Simulation summary

| Formula | Case | Functional | Remark | Result |
|---|---|---|---|---|
| baddeleyite-type HfO$_2$ | Pb at the Hf position (Pb$_{Hf}$), in its lowest form at each charge | hybrid DFT (HSE06) | not checked against measurements | defect relaxation volume in charge state -2 at E$_F$ = E$_{VBM}$ 16.8 Å^3; charge-state -2 relaxation volume, Fermi level pinned to the conduction band edge 16.7 Å^3; change in formation energy per unit tensile biaxial strain in the (001) plane for charge state -2 with the Fermi level at the valence band maximum -350 meV/%; dE^f/dε under [100] uniaxial tension, charge state -2, E$_F$ = E$_V$ -172 meV/% |
| clean Ru(0001) | reaction Ru(tmm)(CO)3 → Ru(tmm)(CO)3* (between the inhibitors; Ru(tmm)(CO)3 = tricarbonyl(trimethylenemethane)ruthenium) at a full inhibitor layer of thiophene (bound by thiophene → C4H4S*; 2.5 per nm²), less one molecule per cell,, 1.57 nm² cell, gas at 10 Pa | transition-state theory on optB88-vdW//r2SCAN+rVV10 | not checked against measurements; from a constrained structure, not a true saddle; the top may be a constrained point on the way into the layer; with estimated vibrations | log10 of the rate constant from the adsorbed state in s⁻¹ at 250 °C 8.8 |
| AlMe2Cl on the clean, unpassivated TiN(100) surface | coverage 0.86 per nm², intact | vdW-DF2 | the same calculation in r2SCAN+rVV10 missed its lab check | adsorption energy with respect to 1/2 (AlMe2Cl)2(g) -1.11 eV |
| perovskite SrHfO3 with 1 Ga for Hf and 1 F for O in 8 formula units | lowest arrangement found, stress-free, space group P1, pseudocubic axes a ≤ b ≤ c | PBEsol on r2SCAN+rVV10 geometries | not checked against measurements | average Born effective charge of Sr along the a axis 2.51 e; mean Sr BEC along b 2.52 e; mean Sr Born charge Z* parallel to the c axis 2.51 e; average Born effective charge of Hf along the a axis 5.63 e; mean Hf BEC along b 5.62 e; mean Hf Born charge Z* parallel to the c axis 5.52 e |
| model native oxide of Cu: Cu$_2$O(100), bridging OH coverage 5.6 per nm² | reaction Hf(OtBu)4 → Hf(OtBu)3* + OtBu* (with further changes of bonds; Hf(OtBu)4 = tetrakis(tert-butoxo)hafnium), 1.43 nm² cell | r2SCAN+rVV10 | this method missed its lab check on barriers; crowded by its periodic images; includes a rearrangement of the surface | activation energy E$_a$ referenced to the adsorbed state 0.67 eV |
| amorphous InGaO_x (In/Ga = 1/2) | Ga atom (bonded to 4 O at 1.81 to 1.86 Å), defect-free, quenched sample 1 | LAK on r2SCAN geometries | such values missed their lab check; a learned potential made the glass | C_Q(⁷¹Ga) 11.5 MHz |
| an extra Mo atom in silicon-rich hydrogenated amorphous silicon nitride (SiN:H) with 13% H | charge 0, mean over cells | r2SCAN+rVV10 on r2SCAN geometries | not checked against measurements; the glass is a bond-switching model; a lower path may be missing | ΔE‡ for 10 Å migration from the lowest-energy site 4.20 eV |
| interstitial H near the interfaces of the HfO$_2$/SiO$_2$ stack on Si(110) | 0.1 Å into the amorphous SiO2 from interface 3, the second interface of SiO2 with HfO2, bonded to 1 O at charge +1, bonded to 2 Hf at charge -1 | HISS | one site in one model; shallow levels aren't counted | equilibrium trap charge state with E$_F$ at E$_v$ of Si 1 e; stable charge q with the Fermi energy at the bottom of the Si conduction band -1 e |
| clean (110) surface of RuAl | surface Ru atom (bonded to 6 Al and 4 Ru, and to Cl of the adsorbate; 0.1 Å above the adsorbate-free surface's top heavy atom; one of 2 alike) beside adsorbed atomic Cl, coverage 1.00 per nm² | r2SCAN on r2SCAN+rVV10 geometries | - | ground-state Bader charge of Ru -1.50 e; Bader charge of Ru with the core hole (hole charge included) -1.37 e |
| the gas-phase reaction Al(CH3CH2CH2CH2)(CH3)2 → Al(CH3CH2CH2CH2)(CH3) + CH3 | - | ωB97M-V//PBE0-D3(BJ) | not checked against measurements | ΔH$_r$(T = 298 K) 360.0 kJ/mol |
| an isolated pair of neutral B and Ir atoms | lowest electronic state found, relative to the separate atoms | scalar-relativistic Hartree-Fock | not checked against measurements; lacks spin-orbit coupling, which matters here | interaction energy at a separation of 0.7 Å 195.9 eV; interaction energy at a separation of 0.8 Å 115.2 eV; interaction energy at a separation of 0.9 Å 67.70 eV; interaction energy at a separation of 1 Å 38.85 eV; interaction energy at a separation of 1.1 Å 21.68 eV; interaction energy at a separation of 1.2 Å 11.48 eV |
| bare amorphous InGaZnO4 | recoil ejection of O from the surface, kick along the outward normal to the O atom, which has 1 O-In and 1 O-Ga bonds to the surface and is outermost, 1.16 nm² cell at 0 K | DFT (r2SCAN) | a learned potential made the glass; on a coarse k-mesh that may miss the band edges | computed pre-kick E$_{gap}$ of the slab 2.02 eV |
| O at a subsurface interstitial site of Ta(110) | 1.6 O atoms/nm², most stable site up to 2.15 Å deep | rev-vdW-DF2 | - | largest atomic displacement in the host lattice 0.59 Å; energy penalty for host lattice deformation 1.06 eV |
| surface reaction CH$_3$OH_ads → CH$_3$_ads + OH_ads on Mo(110) with a F precoverage of 10.7 × 10¹⁴ atoms/cm² | 1.12 nm² cell | optB88-vdW//rev-vdW-DF2 | the same calculation in rev-vdW-DF2 missed its lab check on clean surfaces' barriers; the layer has a lower arrangement that the search missed; counts from the reactant's rearranged layer; the top may be too high, as its layer is in a higher form than the reactant's; any barrier to entering the layer is left out | energy of the activated complex relative to the reactant in the gas phase 0.11 eV |
| B3-type Al$_{0.67}$Sc$_{0.33}$N with cation-site occupancies of 8.33% Mg and 8.33% Hf | stress-free, one quasi-random Al24Sc16Hf4Mg4N48 cell | r2SCAN+rVV10 | - | Al effective coordination number 4.0; average length of bonds to Al 1.918 Å; Sc effective coordination number 3.9; average length of bonds to Sc 2.077 Å; Mg effective coordination number 4.0; average length of bonds to Mg 2.089 Å |
| reaction Ir(EtCp)(chd)* → Ir(cyclo[CH2CHCHCHCHCH])(EtCp)* + H* on Ir(111) precovered with 7.4 O per nm² | 1.61 nm² cell, chd: 1,3-cyclohexadiene | harmonic transition-state theory on r2SCAN+rVV10//rev-vdW-DF2 | the same calculation in rev-vdW-DF2 missed its lab check on clean surfaces' barriers; any barrier to entering the layer is left out; may be too fast, as any rise to the separated fragments isn't counted | log10 of the reactive sticking probability at 300 °C, assuming no blocking by the layer 0.0 |